Calculated properties

Formula, Case, Method, Total carbon spin population [electrons], Total hydrogen spin population [electrons], Total silicon spin population [electrons]
3C-SiC, "H_{i}-V_{Si} complex, 3C host, spin-1 defect in charge state -1, symmetry close to C_3v", r²SCAN on HSE06 geometries, 1.91, 0.03, 0.06